| crystal | symmetry | system | functional | remark | result | experimental value |
|---|---|---|---|---|---|---|
| C40 TiSi2 | - | - | HSE12s | - | density of states within about 0.2 eV of the Fermi level 0.307 states/eV per atom | - |
| SnSe2 | R-3m | +1% uniaxial strain along [11-20] | HSE03 | - | calculated smallest direct gap 1.209 eV | unstrained SnSe2 (CdI2 type, P-3m1): smallest direct gap = 1.62 eV (single crystal, 300 K, forbidden direct transitions, optical absorption edge) |
| Y3PS2 | C2/c | - | MACE-MPA-0 (machine-learned potential) | - | shear modulus (Hill average) 53.47 GPa; Young's modulus (Hill average) 132.4 GPa; highest zone-centre vibration of the computed cell 310.0 cm⁻¹; energy relative to the Immm order -1.451 meV/atom; Poisson's ratio (Hill average) 0.238; longitudinal speed of sound in a polycrystal 5.819 km/s | - |
| Au2PdSn4 | R-3m | - | r2SCAN+SOC | - | density of states within about 0.2 eV of the Fermi level 0.409 states/eV per atom | - |
| double perovskite La2ZnPtO6 | - | - | vdW-DF-cx | doubtful: it includes the strain energy of another functional's geometry | energy of formation -2.43 eV per atom | - |
| zinc-blende BeS | F-43m | -1% biaxial strain in the (001) plane | vdW-DF3-opt2 | - | energy relative to the unstrained cell 1.749 meV/atom; mean in-plane stress, positive in tension -1.788 GPa | - |
| Tl2Ti2O7 | C2/m | - | SevenNet-l3i5 (machine-learned potential) | - | bulk modulus 101 GPa | - |
| SnPt3S3Se5 | Pm | - | DFT-LDA | doubtful: it includes the strain energy of another functional's geometry | energy of formation -0.43 eV per atom | - |